DFT results

formula & system & method & remark & result \\
\hline
W(110) with adsorbed CH3F & - & detailed balance with unit sticking on rev-vdW-DF2 & this method missed its lab check on binding energies & log10(k_des/s⁻¹) at 200 °C 11.9; log10(k_des/s⁻¹) at 300 °C 12.3; log10(k_des/s⁻¹) at 400 °C 12.5 \\
[Ga(HO2)3(H2O)2]⁰(aq) & trigonal bipyramidal, singlet, ligand bound by 3 O, protonated at O ×3; ligand, in any protonation state: peroxide & B3LYP-D4/C-PCM with no outer waters & - & r(O–H) for the most positive H 0.972 Å; zero-point energy correction 267.3 kJ mol⁻¹; number of atoms coordinated to Ga 5 \\
SiMe2(NMe2)2 adsorbed on bare NiAl(110) & molecular adsorbate, areal density 1.08 nm⁻² & rev-vdW-DF2 & the same calculation in r2SCAN+rVV10 missed its lab check & binding energy to the surface (negative if bound) -1.02 eV \\
reaction MoHCp(CO)3(g) + 1/4 CH3CH(CH3)OH(g) → Mo(s) + 1/4 CH3C(CH3)O(g) + 13/8 CH2CHCCH(g) + 3/2 CO2(g) & - & optB88-vdW//rev-vdW-DF2 & this method missed its lab check, putting depositions too far uphill & ΔE_elec of reaction 2.97 eV; ΔrG at 200 °C, pi = 1 bar for every gas 1.25 eV; ΔrG at 300 °C, pi = 1 bar for every gas 0.90 eV; ΔrG at 400 °C, pi = 1 bar for every gas 0.55 eV \\